crystal & case & functional & remark & eigenvalue of A(²⁹Si) closest to zero [MHz] & ²⁹Si principal hyperfine coupling constant (intermediate in magnitude) [MHz] & ²⁹Si A-tensor eigenvalue of greatest magnitude [MHz] \\
\hline
silicon & aluminum–boron defect pair (AlSi–BSi), charge -1, spin 1/2, about C3v symmetry, nucleus: Si with 3 Si at 2.34 to 2.37 Å and 1 Al at 2.46 Å, 3.99 Å from the atom with the most spin, mean of 3 alike & DFT-HSE06 & probably depends on the cell's size; the isotropic part lacks core polarization & -0.38 & -0.84 & -8.19 \\